With HISS + transition-state theory with a kT/h prefactor, we obtain for a Si dangling bond (backed by two Si and one Ge) near the interface of SiO2 on Si0.5Ge0.5(001) strained to Si (0.8 Å into the Si0.5Ge0.5 from interface 2, total charge 0, reaction: Si-H + HF → Si-F + H2) (remark: one path at one site in one model; the reactants have a lower arrangement; not checked against measurements) a log10 of the ZPE-corrected forward rate constant in s⁻¹ at 125 °C of -6.3 and a log10 of the ZPE-corrected forward rate constant in s⁻¹ at 400 °C of 1.8.
With r²SCAN with HSE06 band edges, we obtain for Bi on Ti's site in tetragonal BaTiO3 (space group P4mm) (remark: the perfect host is probably unstable at 0 K; spin-orbit coupling matters here, and is left out; the host's gap is unsure; this method missed its lab check) a (+/-) CTL above the VBM of 1.87 eV and a (+/-) CTL below the CBM of 1.44 eV.
Calculations on carbon incorporated on the oxygen sublattice next to an oxygen vacancy in α-quartz O2Si (net spin moment: 2 μB for charge 0, 1 μB for charge -1) with hybrid DFT (HSE06) (remark: the spin is unsure) yield a generalised configuration coordinate offset ΔQ between the 0 and -1 charge states of 1.52 amu^½ Å and a largest atom displacement on changing charge state, 0/-1 of 0.11 Å.
With r²SCAN+rVV10, we obtain for a substrate-free film of 7 cation planes cut parallel to (100) from a halite-type MgO crystal (Fm-3m) (1 Ba_Mg in a bare 3×3 cell of 79 Å², dopants in the first subsurface cation layer) (remark: not checked against measurements) a solution energy (taking up rock-salt BaO and giving off rock-salt MgO) of 5.152 eV per Ba and a change in vacuum-level discontinuity on dopant incorporation (surface near the dopants minus remote surface) of -0.18 eV.